First-principles data

formula  space group  case  functional  strain normal to the (001) plane [%]
scheelite lutetium vanadate  -  under biaxial strain of +1.6% in the (001) plane  HSE06  -1.407
Ir3Si (iridium silicide)  I4/mcm  under biaxial strain of +1.5% in the (001) plane  r2SCAN  -1.317
Ti-Cu compound Ti2Cu3  I4/mmm  under biaxial strain of -0.5% in the (001) plane  PBEsol  0.718
Mo-Pt-Cu compound MoPt3Cu2  P4/mmm  under biaxial strain of -0.5% in the (001) plane  r2SCAN  0.670
YMnFeGe2 (yttrium manganese iron germanide)  I-4m2  under biaxial strain of +1.5% in the (001) plane  PBEsol  -1.489
TiVO4 (titanium vanadium oxide)  I-4m2  under biaxial strain of -1.5% in the (001) plane  r2SCAN  2.659
Ba2IrO4 (barium iridium oxide)  I4/mmm  under biaxial strain of +1% in the (001) plane  r2SCAN  -0.601